With LAK on r2SCAN geometries, we obtain for an H atom (of a hydroxyl; nearest O at 0.992 and 1.79 Å; its O has Ga at 1.85 Å (which has 4 O), Ga at 2.14 Å (5 O)) at interstitial H (charge +1; as a hydroxyl; nearest metals Ga at 2.3 Å, Ga at 2.6 Å, In at 2.8 Å, In at 3.1 Å and In at 3.1 Å) in amorphous InGaZnO4 (cooled at 3 K/ps) (remark: such values missed their lab check, which had only other elements; a learned potential made the glass) a quadrupole coupling C_Q of ²H of 0.212 MHz and a field-gradient asymmetry η of 0.10.

Calculations on an H atom (of a hydroxyl; nearest O at 0.972 and 2.23 Å; its O has Zn at 1.98 Å (which has 3 O), Zn at 2.06 Å (5 O), In at 2.27 Å (7 O)) at interstitial H (charge -1; as a hydroxyl; nearest metals Zn at 2.4 Å, Zn at 2.5 Å, Zn at 2.5 Å, Zn at 2.5 Å and Zn at 2.6 Å) in amorphous oxide of In and Zn in the atomic ratio 1:5 with HSE06 on r2SCAN geometries (remark: such values missed their lab check, which had only other elements; a learned potential made the glass; it may ionize in a larger cell; metals trap two of the electrons, and in HSE06 such forms are almost never as stable as charge +1) yield a quadrupole coupling C_Q of ²H of 0.281 MHz and a field-gradient asymmetry η of 0.02.

With HSE06 on r2SCAN geometries, we obtain for an H atom (neighbours In at 1.71 Å (which has 3 O), In at 2.39 Å (5 O); nearest O at 2.37 and 2.43 Å) at an O vacancy holding two H (charge 0; as two H on metals; the missing O was bonded to 3 In and 1 Ga; nearest metals Ga at 1.9 Å, In at 2.3 Å, In at 2.3 Å, In at 2.4 Å and In at 3.5 Å) in amorphous multicomponent oxide with In, Ga and Zn cations in a mole ratio of 5:1:3 (remark: such values missed their lab check, which had only other elements; a learned potential made the glass) a quadrupole coupling C_Q of ²H of 0.060 MHz and a field-gradient asymmetry η of 0.31.

With LAK on r2SCAN geometries, we obtain for an H atom (neighbours Zn at 1.65 Å (which has 3 O), Zn at 1.80 Å (3 O); nearest O at 2.51 and 2.60 Å) at interstitial H (charge -1; as H on metal; nearest metals Zn at 1.6 Å, Zn at 1.8 Å, Zn at 2.6 Å, Ga at 2.9 Å and Zn at 3.2 Å) in amorphous oxide of Ga and Zn in the atomic ratio 1:5 (remark: such values missed their lab check, which had only other elements; a learned potential made the glass; usually not the lowest form at this charge) a quadrupole coupling C_Q of ²H of 0.076 MHz and a field-gradient asymmetry η of 0.12.

With HSE06 on r2SCAN geometries, we obtain for an H atom (neighbours In at 1.97 Å (which has 5 O), In at 2.11 Å (5 O), Zn at 2.16 Å (4 O); nearest O at 2.61 and 2.65 Å) at an O vacancy holding one H (charge +1; as H on metal; the missing O was bonded to 2 In, 1 Ga and 1 Zn; nearest metals In at 2.1 Å, Zn at 2.2 Å, In at 2.2 Å, Ga at 2.5 Å and Zn at 3.0 Å) in amorphous multicomponent oxide with In, Ga and Zn cations in a mole ratio of 2:1:1 (remark: such values missed their lab check, which had only other elements; a learned potential made the glass) a quadrupole coupling C_Q of ²H of 0.023 MHz and a field-gradient asymmetry η of 0.70.

With HSE06 on r2SCAN geometries, we obtain for an H atom (neighbours In at 1.77 Å (which has 3 O), In at 2.04 Å (5 O); nearest O at 2.48 and 2.78 Å) at an O vacancy holding two H (charge +2; as one H on metal and a hydroxyl; the missing O was bonded to 3 In; nearest metals In at 1.8 Å, In at 2.3 Å, In at 2.3 Å, In at 3.2 Å and In at 3.6 Å) in amorphous multicomponent oxide with In, Ga and Zn cations in a mole ratio of 10:1:1 (remark: such values missed their lab check, which had only other elements; a learned potential made the glass) a quadrupole coupling C_Q of ²H of 0.068 MHz and a field-gradient asymmetry η of 0.32.

Calculations on an H atom (neighbours Zn at 1.65 Å (which has 4 O), Zn at 1.81 Å (4 O); nearest O at 2.47 and 2.47 Å) at interstitial H (charge -1; as H on metal; nearest metals Zn at 1.7 Å, Zn at 1.8 Å, In at 2.8 Å, Zn at 2.9 Å and Zn at 3.1 Å) in amorphous oxide of In and Zn in the atomic ratio 1:1 with HSE06 on r2SCAN geometries (remark: such values missed their lab check, which had only other elements; a learned potential made the glass; usually not the lowest form at this charge) yield a quadrupole coupling C_Q of ²H of 0.067 MHz and a field-gradient asymmetry η of 0.12.

Calculations on an H atom (neighbours In at 1.73 Å (which has 3 O), In at 2.26 Å (5 O); nearest O at 2.44 and 3.11 Å) at an O vacancy holding two H (charge 0; as two H on metals; the missing O was bonded to 4 In; nearest metals In at 2.1 Å, In at 2.2 Å, In at 2.6 Å, In at 2.6 Å and In at 3.3 Å) in amorphous multicomponent oxide with In, Ga and Zn cations in a mole ratio of 4:2:3 with LAK on r2SCAN geometries (remark: such values missed their lab check, which had only other elements; a learned potential made the glass) yield a quadrupole coupling C_Q of ²H of 0.067 MHz and a field-gradient asymmetry η of 0.15.

With DFT (r2SCAN), we obtain for an H atom (of a hydroxyl; nearest O at 0.988 and 1.82 Å; its O has Zn at 2.03 Å (which has 4 O), In at 2.29 Å (5 O)) at interstitial H (charge -1; as a hydroxyl; nearest metals In at 2.6 Å, Zn at 2.6 Å, In at 2.7 Å, Zn at 2.7 Å and In at 2.8 Å) in amorphous multicomponent oxide with In, Ga and Zn cations in a mole ratio of 5:1:6 (remark: such values missed their lab check, which had only other elements; a learned potential made the glass; the structure isn't a minimum in HSE06; it may ionize in a larger cell; metals trap two of the electrons, and in HSE06 such forms are almost never as stable as charge +1) a quadrupole coupling C_Q of ²H of 0.225 MHz and a field-gradient asymmetry η of 0.02.

Calculations on an H atom (neighbours Zn at 1.72 Å (which has 3 O), In at 2.02 Å (5 O); nearest O at 2.49 and 2.64 Å) at an O vacancy holding one H (charge -1; as H on metal; the missing O was bonded to 2 In and 2 Zn; nearest metals In at 1.7 Å, Zn at 1.9 Å, Zn at 2.0 Å, Zn at 2.6 Å and Zn at 3.3 Å) in amorphous multicomponent oxide with In, Ga and Zn cations in a mole ratio of 1:1:2 with HSE06 on r2SCAN geometries (remark: such values missed their lab check, which had only other elements; a learned potential made the glass; it may ionize in a larger cell; metals trap two of the electrons, and in HSE06 such forms are almost never as stable as charge +1; includes a lasting rearrangement of the glass) yield a quadrupole coupling C_Q of ²H of 0.059 MHz and a field-gradient asymmetry η of 0.14.

Calculations on an H atom (of a hydroxyl; nearest O at 0.980 and 2.68 Å; its O has In at 2.18 Å (which has 6 O), In at 2.21 Å (6 O)) at interstitial H (charge -1; as a hydroxyl; nearest metals In at 2.3 Å, Zn at 2.4 Å, In at 2.6 Å, In at 2.7 Å and In at 3.4 Å) in amorphous multicomponent oxide with In, Ga and Zn cations in a mole ratio of 4:1:1 with LAK on r2SCAN geometries (remark: such values missed their lab check, which had only other elements; a learned potential made the glass; it may ionize in a larger cell; metals trap two of the electrons, and in HSE06 such forms are almost never as stable as charge +1; includes a lasting rearrangement of the glass) yield a quadrupole coupling C_Q of ²H of 0.256 MHz and a field-gradient asymmetry η of 0.04.

With LAK on r2SCAN geometries, we obtain for an H atom (neighbours Zn at 1.68 Å (which has 4 O), Ga at 1.69 Å (4 O); nearest O at 2.56 and 2.56 Å) at interstitial H (charge -1; as H on metal; nearest metals Zn at 1.7 Å, Ga at 1.7 Å, Ga at 3.1 Å, Ga at 3.4 Å and Zn at 3.5 Å) in amorphous multicomponent oxide with In, Ga and Zn cations in a mole ratio of 2:2:1 (remark: such values missed their lab check, which had only other elements; a learned potential made the glass; usually not the lowest form at this charge) a quadrupole coupling C_Q of ²H of 0.064 MHz and a field-gradient asymmetry η of 0.52.

With LAK on r2SCAN geometries, we obtain for an H atom (neighbours Ga at 1.54 Å (which has 4 O); nearest O at 2.45 and 2.71 Å) at an O vacancy holding one H (charge -1; as H on metal; the missing O was bonded to 3 Ga; nearest metals Ga at 1.7 Å, Ga at 1.9 Å, Ga at 2.3 Å, Ga at 3.4 Å and Ga at 3.6 Å) in amorphous Ga2O3 (remark: such values missed their lab check, which had only other elements; a learned potential made the glass; metals trap two of the electrons, and in HSE06 such forms are almost never as stable as charge +1) a quadrupole coupling C_Q of ²H of 0.078 MHz and a field-gradient asymmetry η of 0.13.

With HSE06 on r2SCAN geometries, we obtain for an H atom (of a hydroxyl; nearest O at 0.985 and 1.86 Å; its O has Zn at 2.02 Å (which has 4 O), In at 2.24 Å (5 O)) at interstitial H (charge -1; as a hydroxyl; nearest metals Zn at 2.4 Å, Zn at 2.4 Å, Zn at 2.6 Å, In at 2.6 Å and In at 2.7 Å) in amorphous multicomponent oxide with In, Ga and Zn cations in a mole ratio of 3:1:2 (remark: such values missed their lab check, which had only other elements; a learned potential made the glass; it may ionize in a larger cell; metals trap two of the electrons, and in HSE06 such forms are almost never as stable as charge +1) a quadrupole coupling C_Q of ²H of 0.242 MHz and a field-gradient asymmetry η of 0.04.